First-principles data

PBEsol+D3(BJ) run on δ-lithium aluminate, (110) surface plane, 6.9 Å slab finished: E_vac − E_CBM = 2.04 eV
r²SCAN+rVV10 run on CoPdCuSn (space group P3m1), Ni substituting for Co, 1 in 9 finished: electronic density of states near the Fermi level (within about 0.4 eV) = 0.825 states/eV per atom
WC run on BaB2SiSe6 (space group P1), neutral Se vacancy (site 1 of 6), 30-atom cell, from the pure elements (remark: doubtful: it includes the strain energy of another functional's geometry) finished: energy of formation = 2.11 eV
SevenNet-0 (machine-learned potential) run on CaPdMnGe2 (space group I-4m2, No. 119), (100) surface plane, 6.2 Å slab finished: E_surf = 0.87 J m⁻²